1. octafluorocyclobutane adsorbed on α-cristobalite SiO2(101) with 2.4 OSiMe3 and 2.4 OH per nm², coverage 0.61 per nm², intact: rev-vdW-DF2//r2SCAN+rVV10 (remark: not checked against measurements; distant slab atoms move, so it may depend on the cell's size; one of several forms of this termination) adsorption energy (negative if bound) -0.20 eV